Simulation summary

| Compound | Symmetry | Method | Calculated electronic band gap [eV] |
|---|---|---|---|
| WRe2N | P3m1 | r²SCAN | 0.0 |
| AuGaO2 | R-3m | r²SCAN | 0.2 |